diamond-cubic germanium (space group Fd-3m), Sb–vacancy pair (V_Ge–Sb_Ge), ground-state structure at each charge state q
functional: r2SCAN
remark: the spin is unsure
relaxation volume (charge -1, Fermi level at the valence band top): -8.5 Å³
relaxation volume (charge -1, Fermi level at the conduction band bottom): -15.9 Å³
slope of the formation energy with tensile biaxial strain in the (001) plane (charge -1, Fermi level at the valence band top): 49 meV/%
slope of the formation energy with tensile strain under uniaxial stress along [110] (charge -1, Fermi level at the valence band top, minimum over orientations): 2 meV/%
slope of the formation energy with tensile strain under uniaxial stress along [110] (charge -1, Fermi level at the valence band top, maximum over orientations): 46 meV/%